When the aqueous oxidation of the Si-Si bond of SiH2(SiH3)-SiH3 (a cluster model of silicon) by H2O2 (no further explicit waters, etchant at 1 mol/L, one-step oxidation) is calculated with ωB97M-V/SMD//B3LYP-D4 (remark: this method missed its lab check), the gas-phase ΔEel part of the activation Gibbs energy at 25 °C is 173.8 kJ mol⁻¹, the contribution of implicit solvation to the free energy of activation at 25 °C is -60.0 kJ mol⁻¹, the ΔZPVE term in ΔG‡ (25 °C) is 5.9 kJ mol⁻¹, the finite-temperature enthalpy correction to the Gibbs free energy barrier (without ZPVE) at 25 °C is -0.1 kJ mol⁻¹ and the −TΔS‡ at 25 °C is 38.6 kJ mol⁻¹.

When the surface step Rh(chd)* + O* → Rh(cyclo[CH2CHCHCHCHCH])* + OH* on the Rh(211) surface (chd: 1,3-cyclohexadiene) is calculated with harmonic transition-state theory on r²SCAN+rVV10//rev-vdW-DF2 (remark: the same calculation in rev-vdW-DF2 missed its lab check on barriers; an adsorbate's ring lies on the surface, and has nearly left its metal; the slab's lower magnetic state isn't used), the log10(k_rev/s⁻¹) at 300 °C, per site at unit coverages is -3.8.

We ran r²SCAN+rVV10 on rescaled r²SCAN geometries on B bound to the Si vacancy in hexagonal pentatitanium trisilicide (Ti5Si3) [P63/mcm] (B at a site neighboring 9 Ti) (remark: not checked against measurements) and found that its Eb of interstitial B to the vacancy (no ZPE, Eb > 0 for attraction) is 1.83 eV and its vacancy trap binding energy for the boron interstitial (attraction positive, r2SCAN ZPVE included) is 1.86 eV.

When Si lattice sites left vacant at random in orthorhombic yttrium monosilicide (YSi) [Cmcm] (12% Si-site defects, equivalent to 6.2 in every 100 lattice sites, spins initialized ferromagnetically) is calculated with PBEsol (remark: relaxed without spin), the closest Si···Si contact is 2.42 angstrom, the shortest Si–Y distance is 2.83 angstrom and the closest Y···Y contact is 3.43 angstrom.